{"formula": "amorphous Ta2O5 surface at a coverage of 4.7 OH per nm²", "case": "Cl atom (in AlCl; bonded to Al) of the adsorbed product of the step O-H* + O-AlMeCl* → (O)2AlCl* + CH4 (earlier: AlMe2Cl monomer binds at O-H and loses Me as CH4), at a coverage of 0.79/nm²", "xc": "r2SCAN+rVV10", "remark": "one small patch, and a learned potential made the glass; the surface is metastable, as it has a lower form; the product may have lower forms", "length of the Cl–Al bond [Å]": 2.11, "height above the topmost non-hydrogen atom of the adsorbate-free surface [Å]": 0.5}
{"formula": "clean monoclinic HfO2(-111) surface", "case": "Cl atom (bonded to Al, and to Hf of the surface; one of 2 alike) of intact adsorbed AlCl3, at a coverage of 0.76/nm²", "xc": "r2SCAN+rVV10", "length of the Cl–Al bond [Å]": 2.20, "bond length between adsorbate Cl and surface Hf [Å]": 2.75, "height above the topmost non-hydrogen atom of the adsorbate-free surface [Å]": 1.8}
{"formula": "α-Al2O3(1-102) after hydroxylation, with 4.1 OH/nm² in terminal and 4.1 OH/nm² in bridging positions", "case": "Cl atom (bonded to Al of the surface; accepting 2 H bonds from O) of reacted SiH2Cl2 (split into ClH2Si (on O) and Cl (on Al)), at a coverage of 0.82/nm²", "xc": "r2SCAN+rVV10", "remark": "other products may be lower", "bond length between adsorbate Cl and surface Al [Å]": 2.35, "shortest H···acceptor distance among hydrogen bonds accepted from O [Å]": 1.77, "height above the topmost non-hydrogen atom of the adsorbate-free surface [Å]": 0.7}
{"formula": "clean Mo(110) surface", "case": "Cl atom (bonded to Al, and to 2 Mo of the surface) of intact adsorbed AlMeCl2, at a coverage of 0.89/nm²", "xc": "r2SCAN+rVV10", "remark": "at best metastable, as a reacted form is lower", "length of the Cl–Al bond [Å]": 2.45, "shortest adsorbate–surface Cl–Mo distance [Å]": 2.57, "distance from Cl to the farthest surface Mo atom bonded to it [Å]": 2.66, "height above the topmost non-hydrogen atom of the adsorbate-free surface [Å]": 2.3}